Calculated properties

formula & system & method & remark & shortest In–As bond length [Å] & d$_{max}$(In–As) [Å] & surface–adsorbate In–N bond length [Å] \\
\hline
bare InAs(110) & surface In atom (bonded to 3 As, and to N of the adsorbate; 0.2 Å below the adsorbate-free surface's top heavy atom) beside the adsorbed product of the step NH3 → NH2* + H* (NH3 dissociates at a bond to H), coverage 0.64 per nm² & r2SCAN+rVV10 & the product may have lower forms & 2.62 & 2.77 & 2.07 \\